DFT results

[HSE06 hybrid DFT] AuRhGeSe4 (space group Imma): calculated band gap = 0.63 eV
[HSE06 hybrid DFT] CaAuSb (space group No. 186), (10-10) facet, 12.1 Å film: calculated band gap = 0.55 eV
[DFT (PBEsol)] PtF3 (space group P321): calculated band gap = 0.00 eV
[HSE06 hybrid DFT] ordered Ta0.5Nb0.5Mo (space group No. 35), (010) facet, 4.6 Å film: calculated band gap = 0.00 eV
[TASK] Ti3FeIr2 (space group P4/mmm), (101) surface, 11.2 Å film: calculated band gap = 0.00 eV
[HSE06 hybrid DFT] SrAg2GaGe (space group No. 107): calculated band gap = 0.00 eV
[SCAN0] Mg4ZnSTe3Se (space group No. 1): calculated band gap = 3.91 eV
[HSEsol+SOC] cubic double perovskite Cs2KInCl6, (110) facet, 7.7 Å film: calculated band gap = 4.89 eV
[sX-LDA] BaSrPt (space group No. 216): calculated band gap = 0.00 eV
[DFT-LDA] Ga2Al2P3As (space group No. 156), (11-20) facet, 3.9 Å film: calculated band gap = 1.96 eV
[HSE06 hybrid DFT] K2Li2SnTe4 (space group No. 42), (110) facet, 17.3 Å film: calculated band gap = 1.94 eV
[r²SCAN+D3(BJ)] MgCd2Cl6 (space group No. 12), sheet, 3 layers: calculated band gap = 4.62 eV
[HSE06 hybrid DFT] Ge2Mg2Se3Te (space group No. 8): calculated band gap = 1.02 eV
[HSE06 hybrid DFT] SnGeO3 (space group No. 14), sheet, 2 layers: calculated band gap = 3.12 eV
[WC] ZrAu2, (110) film, about 10 Å thick, with Cd for the outermost Au: calculated band gap = 0.00 eV
[OFR2] Pd5Se (space group C2/m), (100) surface, 7.7 Å film: calculated band gap = 0.00 eV
[HSE06 hybrid DFT] Ir3Al4 (space group No. 166): calculated band gap = 0.00 eV
[HSE06 hybrid DFT] Cu2ZnGeTe4 (space group No. 82): calculated band gap = 0.56 eV
[DFT (PBEsol)] Co4V2SiGe3 (space group No. 38) (remark: doubtful): calculated band gap = 0.00 eV
[r2SCAN meta-GGA] BaAgSi (space group No. 71), (100) facet, 8.9 Å film: calculated band gap = 0.00 eV
[HSEsol] MnFeCoNi (space group No. 119), (100) facet, 3.5 Å film: calculated band gap = 0.00 eV
[HSE12] clinopyroxene SrCoGe2O6, (001) facet, 7.9 Å film: calculated band gap = 4.66 eV
[DFT (PBEsol)] BaRhCu2 (space group No. 160): calculated band gap = 0.00 eV
[HISS] 1T-palladium diselenide, (11-20) facet, 9.4 Å film: calculated band gap = 0.00 eV [experimental value: bulk PdSe2 (distorted pyrite-type orthorhombic, Pbca): band gap 0.4 eV]